First-principles data

1. Ba3Zn3Bi4 [C2/c]: r2SCAN formation energy -0.70 eV/atom
2. ScGaSiO₅ [Cc]: r2SCAN formation energy -2.97 eV/atom
3. SnS₃ [P1]: r²SCAN+rVV10 formation energy -0.38 eV/atom
4. Sn4C [I41/a]: r2SCAN formation energy 0.45 eV/atom
5. TiPt₃ [P6₃/mmc]: r2SCAN formation energy -0.91 eV/atom
6. Cu₃MgRh₂O₆ [C2/m]: r2SCAN formation energy -1.16 eV/atom
7. Ba₃MgTe₄ [P2₁/m]: r2SCAN formation energy -1.84 eV/atom
8. TiTa3C [P21/m]: r2SCAN formation energy -0.33 eV/atom
9. CaAlSbO4 [Pnma]: r2SCAN formation energy -2.65 eV/atom
10. LiTiO₂ [C2/m]: PBEsol formation energy -2.72 eV/atom
11. ZrTi₂Mo₂N₅ [R3̄m]: r2SCAN formation energy -1.21 eV/atom
12. Zr₃B₂P₈O₂₄F₁₀ [P1̄]: r²SCAN+rVV10 formation energy -2.85 eV/atom
13. FeMoO3 [R-3]: r²SCAN+U formation energy -1.78 eV/atom
14. Mo₂SiO₆ [Pnma]: r2SCAN formation energy -2.30 eV/atom
15. BeNiHfS₄ [Pnma]: r²SCAN+rVV10 formation energy -1.18 eV/atom
16. LiAlMo4O8 [P63mc]: r²SCAN+U formation energy -2.22 eV/atom
17. SrMgFe₂ [Cmmm]: r2SCAN formation energy 0.10 eV/atom
18. Ti₈Ta₆N₁₁ [R3̄m]: r2SCAN formation energy -1.58 eV/atom
19. Sc₂Ta₂N [P1̄]: r2SCAN formation energy -0.81 eV/atom
20. LiHg2Ni4AlO8 [P2/m]: r²SCAN+U formation energy -1.42 eV/atom
21. Co3Sn7 [Im-3m]: r2SCAN formation energy 0.12 eV/atom
22. Ni₃Pd₃Si₂B [P6̄2m]: r2SCAN formation energy -0.45 eV/atom
23. HgGeBr₃ [P1̄], no spin: r²SCAN+rVV10 formation energy -0.52 eV/atom
24. NaCu₂O₄ [I4₁/a]: r2SCAN formation energy -0.76 eV/atom